We ran PBEsol on HSE06 geometries on a complex of tungsten substituting for hafnium and yttrium substituting for hafnium in monoclinic hafnium dioxide (charge -1, spin 1, about C1 symmetry, nucleus: W with 7 O at 1.99 to 2.19 Å, part of the defect and with the most spin) and found that its N↑ − N↓ in the atom's Voronoi cell is 1.361 electrons.